{"compound": "AsBa2MgSb", "system": "thin (100)-oriented layer, around 10 Å in thickness, indices relative to the ordered structure's axes, outermost Ba exchanged for Sr", "method": "DFT-HSE06", "computed smallest direct gap [eV]": 1.281}
{"compound": "GaInSe3", "space_group": "C2/m, No. 12", "method": "TPSSh", "computed widest gap near the Fermi level [eV]": 1.342, "computed gap between filled and empty levels [eV]": 1.342}
{"compound": "Cu2FeSnS4", "space_group": "I-42m", "system": "(100) surface, 13.5 Å film", "method": "DFT-HSE06", "remark": "not the ground state; doubtful", "electron affinity [eV]": 5.5}
{"compound": "Pd2Sn", "space_group": "P-62m", "method": "BEEF-vdW", "computed band gap [eV]": 0.0, "expt.": "Pd2Sn (C37, Pnma): band gap = 0 eV (a metal, no gap)"}